We ran r2SCAN + spin-orbit coupling on electrons in HgZnSe2 (Pmn21) (remark: The undoped crystal's own electrons and holes change the coefficient by 10 μV/K or more up to 10¹⁸ per cm³ at 600 K and up to 10¹⁸ at 900 K, and the second set's often at heavier doping and lower temperature too. Those values hang on the gap, and on giving electrons and holes the same relaxation time. r2SCAN usually makes a gap too narrow. HSE06 gives these bands a gap of 0.81 eV) and found that its thermoelectric power (TEP) at 900 K with doping of 1e+18 per cubic centimetre is -176 uV/K and its thermoelectric power (TEP) at 900 K with doping of 1e+19 per cubic centimetre is -134 uV/K. When holes in Cu2Ga2SeS3 (C2) is calculated with HSE06 + spin-orbit coupling, the thermoelectric power (TEP) at 900 K with doping of 1e+18 per cubic centimetre is 725 uV/K, the thermoelectric power (TEP) at 900 K with doping of 1e+19 per cubic centimetre is 527 uV/K, the thermoelectric power (TEP) at 900 K with doping of 1e+20 per cubic centimetre is 334 uV/K and the thermoelectric power (TEP) at 900 K with doping of 1e+21 per cubic centimetre is 164 uV/K. When free carriers (electrons) in SrPtGeO5 (C2/c) is calculated with r2SCAN + spin-orbit coupling (remark: The undoped crystal's own electrons and holes change the coefficient by 10 μV/K or more up to 10¹⁸ per cm³ at 600 K and up to 10¹⁹ at 900 K, and the second set's often at heavier doping and lower temperature too. Those values hang on the gap, and on giving electrons and holes the same relaxation time. r2SCAN usually makes a gap too narrow. HSE06 gives these bands a gap of 1.90 eV), the thermoelectric power (TEP) at 900 K with doping of 1e+18 per cubic centimetre is -98 uV/K, the thermoelectric power (TEP) at 900 K with doping of 1e+19 per cubic centimetre is -226 uV/K, the thermoelectric power (TEP) at 900 K with doping of 1e+20 per cubic centimetre is -261 uV/K and the thermoelectric power (TEP) at 900 K with doping of 1e+21 per cubic centimetre is -113 uV/K. When holes in WMoO6 (Amm2) is calculated with r2SCAN + spin-orbit coupling, the thermoelectric power (TEP) at 900 K with doping of 1e+18 per cubic centimetre is 825 uV/K, the thermoelectric power (TEP) at 900 K with doping of 1e+19 per cubic centimetre is 626 uV/K, the thermoelectric power (TEP) at 900 K with doping of 1e+20 per cubic centimetre is 428 uV/K and the thermoelectric power (TEP) at 900 K with doping of 1e+21 per cubic centimetre is 230 uV/K. When electrons in BaSnTeO6 (P-31c) is calculated with HSE06 + spin-orbit coupling, the thermoelectric power (TEP) at 900 K with doping of 1e+18 per cubic centimetre is -538 uV/K, the thermoelectric power (TEP) at 900 K with doping of 1e+19 per cubic centimetre is -342 uV/K and the thermoelectric power (TEP) at 900 K with doping of 1e+20 per cubic centimetre is -161 uV/K. We ran r2SCAN + spin-orbit coupling on p-type conduction in CaBi6O4(PO4)4 (P-1) and found that its thermoelectric power (TEP) at 900 K with doping of 1e+18 per cubic centimetre is 805 uV/K, its thermoelectric power (TEP) at 900 K with doping of 1e+19 per cubic centimetre is 607 uV/K, its thermoelectric power (TEP) at 900 K with doping of 1e+20 per cubic centimetre is 408 uV/K and its thermoelectric power (TEP) at 900 K with doping of 1e+21 per cubic centimetre is 211 uV/K. We ran HSE06 + spin-orbit coupling on holes in HgP2 (P63/mmc) and found that its thermoelectric power (TEP) at 900 K with doping of 1e+18 per cubic centimetre is -82 uV/K, its thermoelectric power (TEP) at 900 K with doping of 1e+19 per cubic centimetre is 66 uV/K, its thermoelectric power (TEP) at 900 K with doping of 1e+20 per cubic centimetre is 200 uV/K and its thermoelectric power (TEP) at 900 K with doping of 1e+21 per cubic centimetre is 146 uV/K. When electrons in MgSiO3 (Pbcn) is calculated with r2SCAN + spin-orbit coupling, the thermoelectric power (TEP) at 900 K with doping of 1e+18 per cubic centimetre is -532 uV/K, the thermoelectric power (TEP) at 900 K with doping of 1e+19 per cubic centimetre is -336 uV/K and the thermoelectric power (TEP) at 900 K with doping of 1e+20 per cubic centimetre is -154 uV/K. We ran r2SCAN + spin-orbit coupling on p-type conduction in Ba3Lu2O6 (I4/mmm) and found that its thermoelectric power (TEP) at 900 K with doping of 1e+18 per cubic centimetre is 802 uV/K, its thermoelectric power (TEP) at 900 K with doping of 1e+19 per cubic centimetre is 604 uV/K, its thermoelectric power (TEP) at 900 K with doping of 1e+20 per cubic centimetre is 406 uV/K and its thermoelectric power (TEP) at 900 K with doping of 1e+21 per cubic centimetre is 213 uV/K. When p-type conduction in SbSeS5 (P1) is calculated with r2SCAN + spin-orbit coupling, the thermoelectric power (TEP) at 900 K with doping of 1e+18 per cubic centimetre is 764 uV/K, the thermoelectric power (TEP) at 900 K with doping of 1e+19 per cubic centimetre is 566 uV/K, the thermoelectric power (TEP) at 900 K with doping of 1e+20 per cubic centimetre is 368 uV/K and the thermoelectric power (TEP) at 900 K with doping of 1e+21 per cubic centimetre is 169 uV/K. We ran HSE06 + spin-orbit coupling on free carriers (electrons) in HfOS (P213) and found that its thermoelectric power (TEP) at 900 K with doping of 1e+18 per cubic centimetre is -762 uV/K, its thermoelectric power (TEP) at 900 K with doping of 1e+19 per cubic centimetre is -564 uV/K, its thermoelectric power (TEP) at 900 K with doping of 1e+20 per cubic centimetre is -366 uV/K and its thermoelectric power (TEP) at 900 K with doping of 1e+21 per cubic centimetre is -174 uV/K. We ran HSE06 + spin-orbit coupling on free carriers (electrons) in ScTaIr2Sb2 (Pmn21) and found that its thermoelectric power (TEP) at 900 K with doping of 1e+18 per cubic centimetre is -594 uV/K, its thermoelectric power (TEP) at 900 K with doping of 1e+19 per cubic centimetre is -407 uV/K, its thermoelectric power (TEP) at 900 K with doping of 1e+20 per cubic centimetre is -223 uV/K and its thermoelectric power (TEP) at 900 K with doping of 1e+21 per cubic centimetre is -88 uV/K. We ran r2SCAN + spin-orbit coupling on free carriers (electrons) in Ba8HfTi7O24 (I4mm) and found that its thermoelectric power (TEP) at 900 K with doping of 1e+18 per cubic centimetre is -629 uV/K, its thermoelectric power (TEP) at 900 K with doping of 1e+19 per cubic centimetre is -430 uV/K, its thermoelectric power (TEP) at 900 K with doping of 1e+20 per cubic centimetre is -234 uV/K and its thermoelectric power (TEP) at 900 K with doping of 1e+21 per cubic centimetre is -78 uV/K. When free carriers (electrons) in HgCd4S5 (R3m) is calculated with HSE06 + spin-orbit coupling, the thermoelectric power (TEP) at 900 K with doping of 1e+18 per cubic centimetre is -400 uV/K, the thermoelectric power (TEP) at 900 K with doping of 1e+19 per cubic centimetre is -211 uV/K and the thermoelectric power (TEP) at 900 K with doping of 1e+20 per cubic centimetre is -69 uV/K. We ran HSE06 + spin-orbit coupling on free carriers (electrons) in brannerite-type MgV2O6 and found that its thermoelectric power (TEP) at 900 K with doping of 1e+18 per cubic centimetre is -877 uV/K, its thermoelectric power (TEP) at 900 K with doping of 1e+19 per cubic centimetre is -679 uV/K, its thermoelectric power (TEP) at 900 K with doping of 1e+20 per cubic centimetre is -480 uV/K and its thermoelectric power (TEP) at 900 K with doping of 1e+21 per cubic centimetre is -283 uV/K. We ran HSE06 + spin-orbit coupling on free carriers (electrons) in Na2H4Te2O7 (P-1) and found that its thermoelectric power (TEP) at 900 K with doping of 1e+18 per cubic centimetre is -764 uV/K, its thermoelectric power (TEP) at 900 K with doping of 1e+19 per cubic centimetre is -565 uV/K, its thermoelectric power (TEP) at 900 K with doping of 1e+20 per cubic centimetre is -367 uV/K and its thermoelectric power (TEP) at 900 K with doping of 1e+21 per cubic centimetre is -168 uV/K.